Computed values

[r2SCAN meta-GGA] Al₂Fe₃Mg (P3̄m1), without spin polarization: atomic volume = 12.3 Å^3/atom
[r2SCAN+rVV10] VRu₂O₇ (P1̄): crystal density = 5.85 g cm⁻³, E_hull (compound itself excluded from the hull) = 37 meV atom⁻¹, cohesive energy (E_coh) = 5.41 eV atom⁻¹, electronic DOS g(EF) = 0.17 per eV per atom